Within r2SCAN+U+rVV10, CrSbO2F6 (P-1) is found to have a bulk modulus K of 23 GPa.
Within r2SCAN+rVV10, AgMo6Te6 (C2/m) is found to have a bulk modulus K of 38 GPa.
CaRh3Sn2 (P6mm) was studied in r2SCAN, where its bulk modulus K equals 118 GPa.
Pd7Ti (I4/mmm, No. 139) was studied in r2SCAN, where its bulk modulus K equals 187 GPa.
Within r2SCAN, Ti4WGe3 (I4/mcm) is found to have a bulk modulus K of 165 GPa.
Within r2SCAN, Si2Ti2Y (I4/mmm, No. 139) is found to have a bulk modulus K of 112 GPa.
Within r2SCAN, Ga4NiRuY2 (Amm2, No. 38) is found to have a bulk modulus K of 99 GPa.
Within r2SCAN, MgTiZr (Cmcm, No. 63) is found to have a bulk modulus K of 69 GPa.